Computed values

At the HSE06 level, the (101) surface of VMoTaO$_{6}$ (space group P-42$_{1}$m) (8.3 Å film) shows an electron affinity of 4.3 eV.